DFT results

Q: What does rVV10 give for 1T-palladium diselenide (P-3m1) (at 4 GPa) (remark: doubtful: the k-mesh, or the interpolation on it, may be too coarse)?
A: The softest optical mode frequency at q = 0 (negative if unstable) is 101.5 cm⁻¹.

Task: estimate the PBEsol result for Cl4 Cu1 Ga1 (I-4) (remark: without LO-TO splitting).
Answer: highest Γ-point phonon frequency 352 cm⁻¹

Q: What does PET-OMAD-S (machine-learned potential) give for Cl5 Cs2 Ge1 I1 (I4mm)?
A: The atomic volume is 32 Å^3/atom.

Q: What does r2SCAN-L give for CaGe (Cmcm)?
A: The atomic volume is 24 Å^3/atom.